First-principles data

fluorinated α-Al2O3(0001), with 15.3 bridging F per nm², then modified (O replaced by 2 F: 2.2 per nm²), recoil ejection of AlF from the surface, kick along the outward normal to the group AlF as a whole, which has 4 Al-F bonds to the surface and whose Al lies 1.34 Å below the highest atom, 1.37 nm² cell at 0 K, one trajectory after a recoil of 13.36 eV, the departing fragment being the kicked atoms with any ligands that hung on them, less any that have broken away
functional: r2SCAN molecular dynamics
fragment rise at 7.25 fs: 0.53 Å
fragment rise at 14.82 fs: 1.03 Å
fragment rise at 23.25 fs: 1.51 Å
fragment rise at 35.69 fs: 2.07 Å
fragment rise at 48.05 fs: 2.52 Å
fragment rise at 61.67 fs: 3.05 Å

Ru(0001), with a full layer of H in fcc hollows, recoil ejection of RuH from the surface, recoil of 8.631 eV along the outward normal given to the entire RuH group with the ligands it shares with neighbours, 9 Ru–Ru, 2 Ru–H and 2 H–Ru bonds to the surface, Ru 1.04 Å beneath the top atom, cell area 1.01 nm², 0 K, one trajectory, leaving fragment counted as the kicked atoms and ligands that stayed on, excluding any that detached
functional: r2SCAN molecular dynamics
fragment rise at 13.99 fs: 0.55 Å
fragment rise at 27.19 fs: 1.02 Å
fragment rise at 42.59 fs: 1.53 Å
fragment rise at 59.77 fs: 2.04 Å
fragment rise at 79.57 fs: 2.53 Å
fragment rise at 105.97 fs: 3.03 Å

hydroxylated monoclinic HfO2(001), with 7.6 bridging OH per nm², then modified (OH replaced by F: 0.9 per nm²), recoil ejection of HfF from the surface, 17.99 eV recoil along the outward surface normal applied to HfF as a unit, bridging ligands included, 5 Hf-O and 1 F-Hf surface bonds, Hf 1.75 Å beneath the topmost atom, 1.06 nm² supercell, T = 0 K, single MD trajectory, fragment taken as the kicked atoms with any ligands carried along, less any that detached
functional: r2SCAN molecular dynamics
remark: may be off, as the trajectory didn't conserve energy well
fragment rise at 13.3 fs: 0.54 Å
fragment rise at 26.8 fs: 1.04 Å
fragment rise at 41.8 fs: 1.53 Å
fragment rise at 58.3 fs: 2.01 Å
fragment rise at 79.3 fs: 2.53 Å
fragment rise at 104.8 fs: 3.02 Å